Calculated properties

crystal  symmetry  case  method  result
PdCrO2  C2/m  +1.5% uniaxial strain along [010]  LDA  net magnetic moment μ 0.00 μB per atom
Na$_2$CuGe$_2$O$_6$  P2$_1$/c  -  GGA-PBEsol  largest single-site spin moment (m$_{max}$) 0.584 Bohr magnetons